Calculated properties

orthorhombic LaNiZnSi in Cmmm, (100) surface, 8.3 Å film
functional: GGA-PBE
surface energy: 1.08 J/m^2

orthorhombic ordered Sn<sub>0.5</sub>Si<sub>0.5</sub>O<sub>2</sub> in Cmmm, (010) surface, 9.8 Å film
functional: r²SCAN
theoretical band gap E<sub>g</sub>: 2.03 eV

monoclinic ordered SnS<sub>1.5</sub>Se<sub>0.5</sub> in C2/m, freestanding sheet, 2 layers
functional: TPSS
IP: 6.23 eV

HfPtS2Se2 in Pm
functional: MACE-MPA-0+D3(BJ) (machine-learned potential)
mean atomic volume: 21.6 Å³/atom